| formula | space group | case | theory | DOS near EF (about ±0.4 eV) [states/eV per atom] |
|---|---|---|---|---|
| Ir3Ta2Mg2 | R-3m | neutral vacant iridium site (14-fold site), 28-atom supercell | TASK | 0.399 |
| Ti2ZrTe6 | P-31m | - | DFT-HSE06 | 0.289 |